## Er4PSb3 (space group Cmmm, orthorhombic)
DFT-PBEsol results
magnetic moment per atom: 1.33 Bohr magnetons per atom